Crystal & Symmetry & Case & Functional & Remark & Result \\
\hline
Co_3 cluster on Mo(110) with a 1/2 ML (2×1) O overlayer in threefold hollows & - & best structure found, including reacted configurations & RPBE & the same calculation in r2SCAN+rVV10 missed its lab check; it reacts with the surface, and a lower structure may well be missing & average adatom–adatom binding energy per atom of the cluster, isolated-adatom reference (positive = attractive) 0.36 eV; energy per atom above the bulk-metal reference 1.15 eV; cohesive energy per atom of the adsorbed cluster, including its bonding to the surface, vs. free atoms (positive = bound) 3.20 eV \\
amorphous SiO$_{2}$ surface with 4.1 OH groups per square nanometer & - & reaction O-H* + O-In(OH)2* → (O)2In(OH)* + H2O (condensation; following O-H* + InMe3 → O-InMe2* + CH4 and then O-InMe2* + H2O → O-InMe(OH)* + CH4 and then O-InMe(OH)* + H2O → O-In(OH)2* + CH4; the grafted In is bonded to one O and one OH of the surface), 1.45 nm² supercell & rev-vdW-DF2//r2SCAN+rVV10 & not checked against measurements; one patch of a glass that a learned potential made & reaction energy to the separated products 0.94 eV; reaction energy at the most stable site found, to the separated products 0.86 eV; reaction energy with the products still adsorbed 0.06 eV; energy change on desorption of the product molecule (adsorbed → gas) 0.88 eV \\
interstitial Ge atom close to the interface of HfO$_{2}$/SiO$_{2}$ with Si$_{0.75}$Ge$_{0.25}$(001) pseudomorphically strained to Si & - & 7.0 Å into the Si0.75Ge0.25 from interface 4, the lower (001) face of Si0.75Ge0.25 against SiO2, bonded to 2 Ge + 4 Si at charge +2, bonded to 3 Si at charge -2 & TASK & one site in one model; the same calculation in HSE06 missed its lab check & ε(+2/0) − E$_{VBM}$, Si$_{0.75}$Ge$_{0.25}$ 0.13 eV; ε(0/-1) − E$_{VBM}$, Si$_{0.75}$Ge$_{0.25}$ 0.84 eV \\
2H-MoTe2 (P63/mmc) with Br on 1% of the Te sites (2.6×10²⁰ cm⁻³) & - & bulk layered crystal, periodic array of neutral dopants, at the undoped r2SCAN+rVV10 lattice, site symmetry m, no spin-orbit coupling & LAK on r2SCAN+rVV10 geometries & not checked against measurements; another form is close in energy, and other methods may prefer it & VBM shift upon doping, with host-core alignment -0.011 eV; remaining spectral weight at the top of the valence band 98 %; projection of the VBM state onto Br 0.1 %; minority-minus-majority spin splitting of the valence band maximum (VBM) 0.012 eV; doping-induced conduction band edge shift (aligned at the host cores) -0.002 eV; unfolded spectral weight of the conduction band minimum 94 % \\
V_N near the Si$_{3}$N$_{4}$/GaN(1$\bar{1}$00) interface & - & interface 2, 5.2 Å into a-Si$_{3}$N$_{4}$, site CN = 3 (Si), ε$_{F}$ at VBM of GaN, μ set by the N$_{2}$ molecule & HISS & one site in one model; its rebonding leaves an atom further out short of a bond; not checked against measurements & formation energy, charge state +3 -6.61 eV; formation energy, charge state +2 -3.41 eV \\
near-interfacial V_O in an amorphous Al$_{2}$O$_{3}$/InGa$_{3}$Zn$_{2}$O$_{8}$ bilayer, both layers amorphous & - & at a depth of 0.7 Å in amorphous Al$_{2}$O$_{3}$ from interface 1 & TASK & one site in one model; one charge is only metastable; the same calculation in HSE06 missed its lab check & thermodynamic transition level ε(+1/0) relative to the valence band maximum of amorphous InGa$_{3}$Zn$_{2}$O$_{8}$ 3.04 eV \\
(0001)-oriented β-Si$_{3}$N$_{4}$ with 6.0 NH$_{2}$ and 6.0 NH surface species per nm² & - & band of the umbrella of CH3 bonded to C (mixed with the wag of CH2 bonded to C and N; 2 modes per cell) at the reacting site before the step N-Hf(NH2)(NEtMe)2* + NH3 → N-Hf(NH2)2(NEtMe)* + HNEtMe (earlier: Hf(NEtMe)4 binds at N-H and loses NEtMe as HNEtMe, then NH3 replaces the grafted group's NEtMe with NH2, releasing HNEtMe), cell area 1.5 nm² & r2SCAN+rVV10 & - & contribution of the assigned motion to the band 72 % \\
Ru(0001) with no preadsorbed species & - & band of the antisymmetric N-C stretch of CH3 bonded to N (mixed with the rock of CH3 bonded to N; one mode per cell) at the reacting site before the step SiMe3* → SiMe2* + Me* (earlier: SiMe3(NMe2) dissociates at its bond to NMe2), cell area 1.0 nm² & r2SCAN+rVV10 & such values missed their lab check in r2SCAN+rVV10 & ν̃_harm 1135 cm⁻¹ \\
molybdenum sulfide MoS$_{2}$ & P6$_{3}$/mmc & polytype 2H, shear plane (0001), shear direction [1$\bar{1}$00], other σ$_{ij}$ = 0 & optB88-vdW & - & shear stress based on instantaneous area at a shear strain γ of 5.7% 0.47 GPa; shear stress based on instantaneous area at a shear strain γ of 6.1% 0.45 GPa; shear stress based on instantaneous area at a shear strain γ of 7% 0.34 GPa \\
Ni2Al3 & P-3m1 & free-standing 0.42 nm thick (10-10) film, 4 atomic layers, both faces Al-terminated, 300 K, current along [1-210] & RPBE on rescaled r2SCAN geometries & not checked against measurements; very sensitive to the Fermi level & Sharvin conductance per unit width 2.63 G₀/nm; area-normalized ballistic conductance 0.482 ×10¹⁵ S/m²; area-normalized ballistic conductance relative to bulk 0.837; conductivity ratio σ/σ$_{bulk}$ assuming equal, constant relaxation times 0.611 \\
beta-Ga$_{2}$O$_{3}$ & C2/m & oxygen–zirconium complex (O$_{i}$–Zr$_{Ga}$), charge 0, spin 1/2, on the Ga site with 6 O at a mean 2.00 Å, about C1 symmetry, nucleus: Ga with 4 O at 1.83 to 1.89 Å, 2.38 Å from the atom with the most spin & r2SCAN on HSE06 geometries & this charge is never the stable one; the isotropic part lacks core polarization; in a test radical the isotropic part was over 25% off the all-electron value & isotropic hyperfine parameter a(⁶⁹Ga) -40.5 MHz; anisotropic part (A∥ − a$_{iso}$)/2 of the ⁶⁹Ga hyperfine interaction -1.08 MHz \\
8-formula-unit BaTiO$_{3}$ perovskite supercell with 4 La substituted for Ba and 4 Sc for Ti & - & one SQS cell, zero stress, Cc symmetry & r2SCAN+rVV10 & not checked against measurements & average Sc–ligand bond length 2.080 Å; minimum bond length around Sc 2.027 Å; effective number of neighbours coordinating scandium 5.9; maximum displacement of scandium atoms from their ideal sites 0.05 Å; maximum displacement of oxygen atoms from their ideal sites 0.46 Å \\
Mo-Al compound Mo$_{3}$Al & Pm$\bar{3}$n & one C atom captured by the Al monovacancy, C–Mo coordination number 6, E$_{f}$(V_Al) included, reference states: diamond and elemental Al & DFT-r2SCAN & not checked against measurements & dissolution energy neglecting zero-point vibrations 4.44 eV \\
CH$_{4}$* → CH$_{3}$* + H* elementary reaction on Si-terminated CoSi$_{2}$ ((111) facet) with a CH$_{3}$ precoverage of 5.4 per nm² & - & surface cell area 1.12 nm² & r2SCAN+rVV10//rev-vdW-DF2 & not checked against measurements; the surface itself rearranges; the layer rearranges into a lower form than its reference & ΔE of reaction with adsorbates at infinite separation -0.55 eV \\
a-Ta$_{3}$N$_{5}$ & - & reaction Ta-N + HBr → Ta-Br + H-N of one molecule with one Ta-N bond, local geometry of one site picked for a low-energy final state: 1.94 Å bond from the attacked Ta (5 N ligands) to the leaving N (bound to 3 Ta, angles to the bond 100° and 102°) & PBE0-D3(BJ) on r2SCAN+rVV10 geometries & a learned potential made the glass & calculated zone-centre energy gap of the cell prior to the molecule's arrival 3.08 eV \\
(10$\bar{1}$0) LaCl$_{3}$ surface & - & ligand transfer Cl* + HCOOH → HCOO* + HCl, which hands HCOO to a top La atom (originally bonded to 8 Cl), 1.96 nm² surface cell & r2SCAN+rVV10 & - & d_O-La (new bond, product) 2.34 Å \\
reaction SiH$_{4}$* + F* → SiH$_{3}$* + HF* on Si-terminated TaSi$_{2}$(10$\bar{1}$2) precovered with 15.7 F per nm² & - & surface cell area 1.53 nm² & rev-vdW-DF2 & this method missed its lab check on clean surfaces' barriers; the surface itself rearranges; the layer rearranges into a lower form than its reference; an adsorbed state may be short-lived; it may split as it lands; the layer rearranges into a higher form than its reference, and a lower one may exist; the layer has a lower arrangement that the search missed; the search may have missed a lower arrangement of the layer; may include a further rebuilding of the surface; a lower path, on which other bonds change too, may exist & ΔE‡ from the separately adsorbed reactants 2.99 eV \\
substitutional Ru on Si sites at the (114)[1$\bar{1}$0] symmetric tilt grain boundary of C11b-MoSi$_{2}$ & - & A = 0.81 nm² per solute & DFT-PBEsol & not checked against measurements; the fracture surfaces are metastable & Rice-Wang ΔW$_{sep}$ per solute, most favorable free-surface site on either side of the fracture (< 0 embrittling) 1.29 eV \\
the product complex of the gas-phase ligand exchange RhF6 + Ga(CH3)3 → Rh(CH3)F5 + Ga(CH3)2F & - & quartet & ωB97X-D3(BJ) & - & N$_{α}$ − N$_{β}$ on the first reactant fragment 2.09 \\
a-Zn$_{2}$SiO$_{4}$ & - & reaction Si-O + CH3OH → Si-OCH3 + H-O of one molecule with one Si-O bond, 3-bond average, typical sites & rev-vdW-DF2 on r2SCAN+rVV10 geometries & the same calculation in r2SCAN+rVV10 missed its lab check on reaction energies; a learned potential made the glass; the search is unsure in glasses with a metal; at some sites the attacked bond doesn't fully break; at some sites it includes a lasting rearrangement of the glass & Δ$_{r}$E relative to the infinitely separated molecule and glass, negative if exoergic 2.30 eV \\
Al substituting for Si at the coincidence interface of tetragonal MoSi$_{2}$(110) with bilayer graphene & - & Si-site substitution (most compressed site), one solute atom every 0.71 nm², 4:13 lattice match of surface cells, rotated 13.9°, graphene under 2.1% and 1.8% strain & r2SCAN+rVV10 & not checked against measurements; an idealized interface, with no sites tried inside the graphene & E$_{seg}$ vs. substitutional solute in bulk MoSi$_{2}$ (E$_{seg}$ < 0: segregation favored) 0.18 eV \\
amorphous Al2O3 on bixbyite In2O3(001) & - & Al atom (bonded to 4 O at 1.73 to 1.85 Å; 1.9 Å from the defect's centre; 0.9 Å into the amorphous Al2O3 from the interface) at an O vacancy (charge +2; 0.1 Å into the amorphous Al2O3 from the interface) in a stack & PBEsol ΔSCF on HSE06 geometries & atoms' shifts narrowly missed their lab check; one small model of the interface; includes a wider rearrangement of the stack; the frozen core made Al's shifts 12% off in test molecules & Al 2p chemical shift relative to the same atom in the absence of the defect 0.75 eV; initial-state contribution to the Al 2p core-level shift relative to the same atom without the defect 0.79 eV; core-hole screening contribution to the Al 2p shift with respect to the same atom in the absence of the defect -0.04 eV \\
isolated Zn adatom on a 1T-ZrS$_{2}$ monolayer & - & - & transition-state theory on r2SCAN+rVV10 & this method missed its lab check on barriers; a lower route may have been missed; may depend on the cell and k-mesh & jump rate per path along the easiest diffusion direction at 25 °C 4.8e+08 s⁻¹; jump rate per path along the easiest diffusion direction at 100 °C 3.4e+09 s⁻¹; jump rate per path along the easiest diffusion direction at 250 °C 3.2e+10 s⁻¹; jump rate per path along the easiest diffusion direction at 400 °C 1.1e+11 s⁻¹ \\
Al in place of W at the coincidence heterointerface of tetragonal WSi$_{2}$(110) and Si-terminated zinc-blende (3C) SiC(111) & - & 1 solute per 0.71 nm², 4:9 surface unit cell match, twist angle 0.2°, SiC strain -1.7% and -2.5% & RPBE & the same calculation in r2SCAN missed its lab check; an idealized interface, with no sites tried inside the SiC & Rice-Wang change in cleavage work per impurity atom (negative when embrittling), impurity left on the WSi$_{2}$ side of the cleaved interface -1.34 eV \\
uncovered Re(0001) surface & - & etch step CHF3(g) → CHF2 (on 3 Re) + F (on 1 Re) (CHF3 breaking its C-F bond), 1.05 nm² surface cell & r2SCAN+rVV10 & not checked against measurements; a lower path may exist & E$_{a}$ from the adsorbed state 1.48 eV; transition-state energy relative to the separated reactants 1.21 eV; activation energy of the reverse reaction 1.93 eV; maximum energy climb along the reaction path, from any state to a later one 1.48 eV \\
tetragonal-phase SrTiO$_{3}$(001), SrO-terminated and hydroxylated (3.3 Sr–OH–Sr bridges and 3.3 lattice OH per nm²) & - & etch step HCl(g) → Cl (on 2 Sr) + H (on 1 OH), with the surface's Sr-O parted (HCl splitting its H-Cl bond, starting over Sr and O), 1.21 nm² surface cell & RPBE//r2SCAN+rVV10 & not checked against measurements; the surface is metastable, as it has a lower form & energy of the product relative to the separated reactants -1.33 eV; reaction energy of the same dissociation from separated reactants to the lowest-energy product found (bonding may differ from the equation) -1.45 eV \\
amorphous InGaZnO_x (In/Ga/Zn molar ratio 2/1/2) & - & O atom (of a hydroxyl; neighbours Zn at 1.93 Å (which has 4 O), Zn at 1.96 Å (4 O); H at 0.985 Å; 0.99 Å from the defect) at interstitial H (charge -1; as a hydroxyl; nearest metals Zn at 2.4 Å, In at 2.5 Å, Zn at 2.6 Å, Zn at 3.0 Å and In at 3.0 Å) & r2SCAN ΔSCF & a learned potential made the glass; it may ionize in a larger cell; metals trap two of the electrons, and in HSE06 such forms are almost never as stable as charge +1; includes a lasting rearrangement of the glass; without the cell's charged background, about 0.2 eV higher per unit of positive charge & O 1s XPS binding energy shift vs. the mean over O atoms in the defect-free film 0.85 eV \\
titanium silicide TiSi & Pnma & rhenium atom occupying a titanium lattice site, chemical-potential range limited by precipitation of the pure elements or by vacancies forming spontaneously, without other compounds as competing phases & RPBE on r2SCAN geometries & not checked against measurements & defect formation energy of dissolved Re, Ti-rich chemical potentials, bulk Re reference 1.75 eV; defect formation energy of dissolved Re, Si-rich chemical potentials, bulk Re reference 0.27 eV \\
sixfold-coordinated site on the α-AlF$_{3}$ (01$\bar{1}$2) surface & - & ligand transfer F* + HI → I* + HF, which hands I to a top Al atom (originally bonded to 6 F), 1.92 nm² surface cell & r2SCAN+rVV10 & - & d_I-Al (new bond, product) 2.55 Å \\
α-Al$_{2}$O$_{3}$ & R$\bar{3}$c & molybdenum atom occupying an aluminum lattice site, total magnetic moment 2 μB for q = -1 and 1 μB for q = -2 & DFT-r2SCAN & from an extrapolated curve; such values missed their lab check & ΔE$_{rel}$ at q = -2, initial geometry q = -1 1.10 eV; Huang–Rhys factor S for relaxation in charge state -2 from the geometry of charge state -1 18 \\
2×1-reconstructed Si(001) with all other surface sites terminated by H & - & reaction F* + H* → HF(g) (recombinative desorption) at facing atoms of two dimer rows (Si-F and Ge-H), 2.36 nm² supercell & RPBE//r2SCAN+rVV10 & not checked against measurements; a state with two lone dangling bonds may have a lower, spin-polarized form & reaction energy to the separated products 2.67 eV; reaction energy with the products still adsorbed 2.55 eV; energy change on desorption of the product molecule (adsorbed → gas) 0.12 eV \\
ordered Ga$_{0.125}$Al$_{0.875}$N & Cm & bismuth atom occupying an aluminum lattice site, ordered alloy, Wyckoff position 4b, coordinated by 4 N at an average distance of 1.89 Å & r2SCAN with HSE06 band edges & such peaks were too low in GaN & peak emission energy E$_{em}$ for electron capture at charge +1 (if radiative) 2.02 eV \\